Within r2SCAN, CaAg2F8 in I422 is found to have a highest thickness-shear piezoelectric coupling K² of 0.0 %, a maximum effective transverse piezoelectric stress constant of a clamped thin film of 0.03 C/m2 and a maximum energy harvesting figure of merit of 0.03 GPa.
Ag2BiAlS4 in Pmn21 was studied in r2SCAN, where its highest thickness-shear piezoelectric coupling K² equals 5.6 %, its maximum effective transverse piezoelectric stress constant of a clamped thin film equals 0.39 C/m2 and its maximum energy harvesting figure of merit equals 1.8 GPa.
Within r2SCAN, MgTiRhAl in F-43m is found to have a highest thickness-shear piezoelectric coupling K² of 0.2 %, a maximum effective transverse piezoelectric stress constant of a clamped thin film of 0.28 C/m2 and a maximum energy harvesting figure of merit of 0.22 GPa.
SrCaNF in R3m was studied in r2SCAN, where its highest thickness-shear piezoelectric coupling K² equals 6.8 %, its maximum effective transverse piezoelectric stress constant of a clamped thin film equals 0.65 C/m2 and its maximum energy harvesting figure of merit equals 2.3 GPa.
Within r2SCAN+rVV10 and r2SCAN, MoTeSe in R3m is found to have a highest thickness-shear piezoelectric coupling K² of 4.3 %, a maximum effective transverse piezoelectric stress constant of a clamped thin film of 0.72 C/m2 and a maximum energy harvesting figure of merit of 3.0 GPa.
Within r2SCAN, Cu2InBSe4 in I-4 is found to have a highest thickness-shear piezoelectric coupling K² of 0.6 %, a maximum effective transverse piezoelectric stress constant of a clamped thin film of 0.18 C/m2 and a maximum energy harvesting figure of merit of 0.3 GPa.
LiSiBO4 in I-4 was studied in r2SCAN, where its highest thickness-shear piezoelectric coupling K² equals 2.6 %, its maximum effective transverse piezoelectric stress constant of a clamped thin film equals 0.49 C/m2 and its maximum energy harvesting figure of merit equals 4.1 GPa.
La3GaO6 in Cmc21 was studied in r2SCAN, where its highest thickness-shear piezoelectric coupling K² equals 0.6 %, its maximum effective transverse piezoelectric stress constant of a clamped thin film equals 0.35 C/m2 and its maximum energy harvesting figure of merit equals 0.9 GPa.